Computed values

formula & case & theory & remark & result \\
\hline
a-Si$_{3}$N$_{4}$ with an areal density of 4.3 per nm² for NH$_{2}$ and 4.3 per nm² for NH & reaction Mo(CO)6 → MoC6O6(NH2)* (in which the surface's Si-N bond parts, with what it took from the surface in brackets) at a full inhibitor layer of 1,2,4-triazole (bound by triazole + NH2* → C2H2N3* + NH3; 3.4 per nm²), 1.16 nm² cell & r²SCAN+rVV10 & one patch of a glass that a learned potential made; the slab has a lower form & Bader charge of the reacting Si atom at the transition state 3.17 e; Bader charge of the reacting N atom at the transition state -1.67 e; Bader charge of the reacting C atom at the transition state 0.90 e; Bader charge of the reacting O atom at the transition state -1.29 e \\
amorphous SiO2 with 4.1 OH per nm² & etch step (*O)3Si(OH) + SF4(g) → (*O)3SiF + SF3(OH)(g) (SF4 replacing OH), at a site where one Si atom starts bonded to O at 1.59, O at 1.61, O at 1.64, O at 1.65 Å, 1.45 nm² cell & r²SCAN+rVV10 & one patch of a glass that a learned potential made; one site of one small amorphous model; the surface is metastable, as it has a lower form & Bader charge of the reacting Si atom at the transition state 3.34 e; Bader charge of the reacting O atom at the transition state -1.32 e; Bader charge of the reacting S atom at the transition state 2.68 e; Bader charge of the reacting F atom at the transition state -0.80 e \\